DFT-r2SCAN run on Ce3Li3S8Ti (R-3m, No. 166) finished: μ0M = 0.10 T, P(EF) = 98 %
DFT-r2SCAN run on B8EuH4O15 (P21, No. 4) finished: μ0M = 0.28 T